1. ScNiC2 (scandium nickel carbide) [P4/nmm], (100) surface plane, 8.3 Å film: PBEsol density of states within about 0.2 eV of the Fermi level 0.494 states/eV per atom
2. Co3Si (cobalt silicide) [Cmcm], (110) surface plane, 14.2 Å film: r2SCAN+rVV10 density of states within about 0.2 eV of the Fermi level 0.540 states/eV per atom, spin polarisation near the Fermi level -31.57 %, largest spin moment on one atom 1.921 μB
3. AuInBi [P3m1], (11-20) surface, 9.4 Å film: r2SCAN (remark: doubtful) density of states within about 0.2 eV of the Fermi level 0.370 states/eV per atom
4. Sc2 Se1 Si1 [R-3m]: LDA density of states within about 0.2 eV of the Fermi level 0.260 states/eV per atom, mean Fermi velocity 4.823 10⁵ m/s
5. Zr-Au-Ag compound Zr2AuAg [I4/mmm], (100) surface plane, 10.6 Å film: WC density of states within about 0.2 eV of the Fermi level 1.301 states/eV per atom
6. Au3InGaSb (gold indium gallium antimonide), (100)-oriented film, about 8 Å thick (on the ordered crystal's own axes), with Cd for the outermost In: SG4 density of states within about 0.2 eV of the Fermi level 0.246 states/eV per atom
7. Yb-Zn-Sn compound YbZnSn, (11-20)-oriented film, about 9 Å thick, with Si for the outermost Sn: PBEsol (remark: doubtful) density of states within about 0.2 eV of the Fermi level 1.439 states/eV per atom
8. Mg-Rh-In compound MgRh2In [Fm-3m], (110) surface plane, 4.4 Å film: vdW-DF3-opt1 (remark: doubtful) density of states within about 0.2 eV of the Fermi level 1.228 states/eV per atom
9. HfRhPdSn [F-43m]: HSE06 density of states within about 0.2 eV of the Fermi level 0.439 states/eV per atom, mean Fermi velocity 5.161 10⁵ m/s
10. ScAs (scandium arsenide), (001)-oriented film, about 14 Å thick: PBEsol density of states within about 0.2 eV of the Fermi level 0.136 states/eV per atom
11. Ti-Nb compound TiNb [Pm-3m], (110) surface plane, 18.2 Å film: r2SCAN density of states within about 0.2 eV of the Fermi level 1.700 states/eV per atom
12. Ta-Mn-Ru compound Ta3MnRu2, (110)-oriented film, about 9 Å thick, with V for the outermost Mn: HSE06 density of states within about 0.2 eV of the Fermi level 0.501 states/eV per atom, spin polarisation near the Fermi level -17.52 %, largest spin moment on one atom 1.947 μB
13. MgZr2N (magnesium zirconium nitride) [R3m], (11-20) surface plane, 8.2 Å film: HSE06 density of states within about 0.2 eV of the Fermi level 0.586 states/eV per atom
14. ZrTi3Nb3, (001) film, about 15 Å thick (on the ordered crystal's own axes), with Ta for the outermost Zr: HSE06 density of states within about 0.2 eV of the Fermi level 0.992 states/eV per atom
15. Ca2Mg6Y [P6/mmm], (10-10) surface, 7.9 Å film: optPBE-vdW (remark: doubtful) density of states within about 0.2 eV of the Fermi level 1.174 states/eV per atom
16. TaWGe (tantalum tungsten germanide) [P-62m], (10-10) surface plane, 6.1 Å film: r2SCAN+SOC density of states within about 0.2 eV of the Fermi level 0.627 states/eV per atom
17. LaTiNi2Ge2 (lanthanum titanium nickel germanide) [P-3m1], (11-20) surface plane, 8.2 Å film: r2SCAN+rVV10 density of states within about 0.2 eV of the Fermi level 0.862 states/eV per atom
18. Ta-Co compound Ta4Co5, (100)-oriented film, about 12 Å thick ({110} on the underlying cubic axes): PBEsol density of states within about 0.2 eV of the Fermi level 0.976 states/eV per atom
19. (001)-oriented orthorhombic perovskite SrNbO3 surface, 5.7 Å film: HSE06 (remark: doubtful) density of states within about 0.2 eV of the Fermi level 0.331 states/eV per atom
20. La-Y-Ni-Sn compound LaYNi4Sn2 [P-6m2], (11-20) surface plane, 4.3 Å film: r2SCAN density of states within about 0.2 eV of the Fermi level 0.567 states/eV per atom
21. Ca-La-Rh compound Ca2LaRh [Cmcm], (110) surface plane, 3.7 Å film: r2SCAN density of states within about 0.2 eV of the Fermi level 0.811 states/eV per atom
22. C2 Nb1 Si1 [Pmn2_1]: MVS density of states within about 0.2 eV of the Fermi level 0.431 states/eV per atom
23. TiMoGe4, (110) film, about 8 Å thick (on the ordered crystal's own axes): LDA density of states within about 0.2 eV of the Fermi level 0.587 states/eV per atom
24. ZrPt7Ge2 (zirconium platinum germanide) [I4/mmm], (100) surface plane, 8.0 Å film: mBEEF density of states within about 0.2 eV of the Fermi level 0.455 states/eV per atom
25. Hf-Rh-Co compound Hf3RhCo2 [Cmmm], (010) surface plane, 13.4 Å film: SG4 density of states within about 0.2 eV of the Fermi level 0.877 states/eV per atom
26. (11-20)-oriented C2 Mo3 N2 Ta1 surface [P-6m2], 7.2 Å film: vdW-DF-cx density of states within about 0.2 eV of the Fermi level 0.486 states/eV per atom
27. Mg-Y-Au-Zn compound MgYAu2Zn2 [P-3m1], (11-20) surface plane, 8.9 Å film: r2SCAN density of states within about 0.2 eV of the Fermi level 0.465 states/eV per atom
28. La2NTe [P4/nmm], (001) surface, 9.3 Å film: PBEsol density of states within about 0.2 eV of the Fermi level 0.488 states/eV per atom
29. Pd-Au compound Pd2Au [C2/c], (001) surface plane, 4.6 Å film: PBEsol density of states within about 0.2 eV of the Fermi level 1.772 states/eV per atom
30. Fe-Ir compound Fe3Ir [R-3m], (0001) surface plane, 5.1 Å film: PBEsol density of states within about 0.2 eV of the Fermi level 1.132 states/eV per atom, spin polarisation near the Fermi level 1.75 %, largest spin moment on one atom 2.760 μB
31. TiCuSb (titanium copper antimonide) [I4/mmm], (001) surface plane, 13.4 Å film: r2SCAN density of states within about 0.2 eV of the Fermi level 0.660 states/eV per atom
32. Au-In-Sn compound Au3In2Sn [P2_1/m], (010) surface plane, 5.8 Å film: PBEsol density of states within about 0.2 eV of the Fermi level 0.377 states/eV per atom